Simulation summary

Substitutional Sc in diamond cubic Si (charge 0, spin 1/2, about Cs symmetry, nucleus: Si with 4 Si at 2.35 to 2.36 Å, 3.39 Å from the atom with the most spin, mean of 3 alike) was studied in HSE06 (remark: sensitive to the k-mesh; rough, as it's sensitive to the k-mesh; the isotropic part lacks core polarization), where its Si-29 contact hyperfine constant equals -22.2 MHz and its ²⁹Si anisotropic HFCC A_aniso (A∥ = A_iso + 2A_aniso) equals -4.51 MHz.